| Crystal | Space group | System | measured | Theory | Result |
|---|---|---|---|---|---|
| hexagonal TaAl | P6_3/mmc, no. 194 | - | TaAl (phase not stated): band gap = 0 eV (metallic, no gap) | HISS | theoretical electronic band gap 0.0 eV |
| Ba3NiO4 | R-3c | Re substituting for Ni, 1 in 4 | - | HSE06 | theoretical widest gap in the density of states around EF 0.911 eV; theoretical HOMO-LUMO energy gap ΔEHL 0.842 eV; total spin moment ms of the cell 7 μB; maximum local spin moment 1.553 μB |
| trigonal CrI3 | P-31m, no. 162 | - | - | r²SCAN+D3(BJ) | lattice constant a 6.887 angstrom; length of lattice vector c 6.786 angstrom |
| tetragonal Co2Pt4AuCu | P4mm, no. 99 | iron atom occupying a cobalt lattice site (site 2 of 2), 12.5% Fe | - | PBEsol | N(E) within ~0.4 eV of EF 0.954 states/eV per atom; spin polarization near the Fermi level -34.53 %; total spin moment ms of the cell 20.85 μB; maximum local spin moment 3.050 μB |